{"compound": "MoTe2", "space_group": "P21/m", "system": "+1.12% shear strain between [001] and [010]", "method": "r2SCAN+D3(BJ)", "average nearest-neighbor distance [Å]": 2.732, "shortest bond length from Te to its first coordination sphere [Å]": 2.694, "maximum first-shell bond length around tellurium [Å]": 2.822}
{"compound": "V2Fe3Sn3", "space_group": "Pmmm", "method": "PBEsol", "D(E) averaged from about 0.2 eV below to about 0.2 eV above E_F [states/eV per atom]": 1.089, "DOS spin polarization near E_F [%]": -6.76, "maximum local spin moment [Bohr magnetons]": 2.214}